An O atom (neighbours Zn at 1.91 Å (which has 4 O), In at 2.09 Å (5 O), In at 2.10 Å (5 O); 1.72 Å from the defect) at an O vacancy (charge +2; the missing O was bonded to 3 In and 1 Zn; nearest metals Zn at 2.4 Å, In at 2.4 Å, In at 2.5 Å, In at 2.7 Å and In at 2.9 Å) in a-In–Ga–Zn–O with cation ratio In:Ga:Zn = 1:3:6 was studied in HSE06 on r2SCAN geometries (remark: such values missed their lab check; a learned potential made the glass; includes a lasting rearrangement of the glass), where its ¹⁷O quadrupolar coupling constant C_Q equals 5.31 MHz and its EFG asymmetry parameter η equals 0.17. Within r2SCAN+rVV10//rev-vdW-DF2, RhCl adsorbed on the I-precovered (4.9 nm⁻²), Al/Rh-terminated RhAl(110) surface (1.01 nm² cell) (remark: the same calculation in rev-vdW-DF2 missed its lab check on clean surfaces) is found to have a formation energy w.r.t. Rh(s) + HCl(g) + H2(g) of -0.52 eV and a shift in adsorption energy vs. the clean surface (positive if weaker) of -0.27 eV. Within r2SCAN on r2SCAN+rVV10 geometries, reacted HCl (split into Cl (on Hf) and H (on O)) on HfO2(001) (monoclinic, aminated, 3.8 bridging NH2 + 3.8 bridging OH per nm²) (coverage 0.95 per nm²) (remark: the surface is metastable, as it has a lower form; other products may be lower) is found to have an adsorption-induced vacuum level shift ΔE_vac (relative to the surface without adsorbate) of 0.53 eV. Within PBEsol on rescaled r2SCAN geometries, He in an interstitial position (He_{i}) in cubic platinum in Fm-3m (under 1 bar of He, if no compound forms) (remark: not checked against measurements; run without spin, though r2SCAN would give the crystal moments) is found to have a log10 of the equilibrium concentration of dissolved He in atoms per host atom at 100 °C of -75.1, a log10 of the equilibrium concentration of dissolved He in atoms per host atom at 400 °C of -44.1 and a log10 of the equilibrium concentration of dissolved He in atoms per host atom at 800 °C of -29.7. Within r2SCAN on HSE06 geometries, a defect pair of a Ga atom occupying a Si lattice site and a Ga atom occupying a Si lattice site (Ga_{Si}–Ga_{Si}) in α-quartz silica in P3221 (charge -1, spin 1/2, about C1 symmetry, nucleus: O with 2 Ga at 1.90 to 1.92 Å, with the most spin) is found to have a ¹⁷O quadrupolar coupling constant CQ of -14.1 MHz and a Voronoi spin population of the atom of 0.904 electrons. initially clean Ru(10-10) after adsorption of 17.4 Cl atoms per nm² (0.92 nm² cell) was studied in rev-vdW-DF2//r2SCAN+rVV10 (remark: a rebuilt layer, which a real surface needn't reach; its electronic state is in doubt; r2SCAN+rVV10 missed its lab check on level shifts; r2SCAN+rVV10's magnetism here may be an artefact), where its work function Φ equals 6.66 eV and its modification-induced work function change, ΔΦ equals 1.65 eV. The etch step (*Ge)GeHCl2 + H2O(g) → *GeH + GeHCl2(OH)(g) (H2O breaking the last Ge-Ge back bond) on Ge(111), with one H on each top Ge atom (1.25 nm² cell) was studied in rev-vdW-DF2//r2SCAN+rVV10 (remark: r2SCAN+rVV10 missed its lab check on barriers), where its forward barrier from the adsorbed state equals 1.75 eV, its ETS (relative to separated reactants) equals 1.51 eV and its reverse barrier height measured from the adsorbed product state equals 1.21 eV. An O atom (bonded to 3 Ga; 3.00 Å from the defect) at an O vacancy (charge +2; the missing O was bonded to 4 Ga; nearest metals Ga at 2.1 Å, Ga at 2.1 Å, Ga at 2.3 Å, Ga at 2.4 Å and Ga at 3.1 Å) in amorphous Ga2O3 was studied in DFT (r2SCAN) (remark: such values missed their lab check; a learned potential made the glass), where its ¹⁷O quadrupolar coupling constant C_Q equals 5.82 MHz and its EFG asymmetry parameter η equals 0.51. Within HSE06 ΔSCF on r2SCAN+rVV10 geometries, an O atom (bonded to W; accepting an H bond from O) of intact adsorbed WOCl4 on hydroxylated α-Al2O3(0001), with 15.3 bridging OH per nm² (coverage 0.73 per nm²) (remark: its lab check passed, but had no case like this; a bond of the surface opens; less sure, as electrons probably drifted into a level that the hole pulls down) is found to have a binding energy Eb of the oxygen 1s level with respect to the vacuum level of the surface without adsorbates (calibrated to one measured line) of 535.78 eV and a ΔEB(O 1s) relative to the substrate line of 1.63 eV. Within r2SCAN ΔSCF on HSE06 geometries, a Ge atom (bonded to 2 Si at 2.42 to 2.47 Å and 1 Ge at 2.45 Å; 2.1 Å from the defect's centre; 6.4 Å into the Si0.5Ge0.5 from the interface) at a Ge vacancy (charge -1; spin moment 1 μB; 7.8 Å into the Si0.5Ge0.5 from the interface) in a stack of pseudomorphic Si0.5Ge0.5 on Si(001) (remark: atoms' shifts narrowly missed their lab check; one small model of the interface; the mean of any spin-split line) is found to have a Ge 2p binding energy shift referenced to the average in the interior of defect-free Si0.5Ge0.5 of -0.82 eV. wurtzite-structure ZnO with 16.7% of its cation sites occupied by Mn (stress-free, one quasi-random Zn40Mn8O48 cell) was studied in hybrid DFT (HSE06) (remark: this method missed its lab check), where its calculated bandgap energy (counting any defect levels) equals 1.37 eV. Within PBEsol on rescaled r2SCAN geometries, one additional H atom incorporated in an amorphous Ta50C25N25 matrix (in one cell, at the most stable site, with nearby atoms Ta 1.90, Ta 2.05, Ta 2.15 Å away, without zero-point energy) (remark: not checked against measurements; a cell of the glass isn't fully settled; a learned potential made the glass) is found to have a solution energy Es per dissolved atom at the energetically preferred site, from H2 gas of -0.67 eV. Within rev-vdW-DF2, dissociation of adsorbed NiCl2 into NiCl* and Cl* on Ni-terminated δ-Ni2Si(100) (lattice parameters b < a < c) bearing 11.5 H atoms per nm² (1.05 nm² cell) (remark: this method puts whole depositions too far uphill; the layer rearranges into a higher form than its reference, and a lower one may exist) is found to have a surface reaction energy ΔE, each adsorbate in its own cell of -0.65 eV. Within LDA on PBEsol geometries, random substitution of aluminum by tin in cubic ruthenium aluminide in Pm-3m (25.0 per 100 lattice sites, or 50% of the Al sites) is found to have a DOS at EF of 0.50 states/(eV atom). Within DFT (r2SCAN), Co-for-Ni substitution at the Σ5 (310)[001] STGB of fluorite NiSi2 (one solute atom per 0.92 nm²) (remark: not checked against measurements) is found to have an impurity segregation energy at the most favourable site with respect to a substitutional lattice site in bulk NiSi2 (negative = exothermic) of 0.16 eV. A defect pair of a Hf atom occupying an Y lattice site and a F atom occupying an O lattice site (Hf_{Y}–F_{O}) in cubic yttrium oxide in Ia-3 (charge -2, spin 1, on the Y site with 6 O at a mean 2.28 Å, about C1 symmetry, nucleus: F with 4 Y at 2.28 to 2.43 Å and 3 O at 2.56 to 2.61 Å, part of the defect, 4.16 Å from the atom with the most spin) was studied in r2SCAN on HSE06 geometries (remark: in a test radical the isotropic part was over 25% off the all-electron value), where its ¹⁹F isotropic hfc constant equals 26.3 MHz and its ¹⁹F dipolar hyperfine coupling T (A∥ = A_iso + 2T) equals 5.29 MHz.